First-principles data

Compound & Space group & Case & Method & Lowest optical phonon frequency at Γ (imaginary shown as negative) [cm^-1] \\
\hline
cubic cadmium(II) selenide & No. 216 & uniaxial ε_[110] = +3%, ε$_{⊥}$ = 0 & PBE0 & 152.1 \\
scheelite-type calcium molybdenum oxide & No. 88 & ε_[110] = +1.5%, uniaxial & HSE & 116.4 \\